First-principles data

[r2SCAN shifted to the HSE06 gap] ZrPbLi2F8 in I-4: photon energy at which the direct absorption coefficient reaches 1 μm⁻¹ = 6.79 eV, calculated offset of the absorption onset above the band gap = 0.08 eV, photon energy at which the direct absorption coefficient reaches 10 μm⁻¹ = 6.79 eV, α_direct at λ = 589 nm = 0.00 per μm, photovoltaic efficiency limit of a 0.5 μm film from direct optical transitions = 0.0 %
[r2SCAN+U shifted to the HSE06 gap] FeZnP2O7 in P-1: photon energy at which the direct absorption coefficient reaches 1 μm⁻¹ = 4.56 eV, calculated offset of the absorption onset above the band gap = 0.65 eV, photon energy at which the direct absorption coefficient reaches 10 μm⁻¹ = 6.58 eV, α_direct at λ = 589 nm = 0.00 per μm, photovoltaic efficiency limit of a 0.5 μm film from direct optical transitions = 0.0 %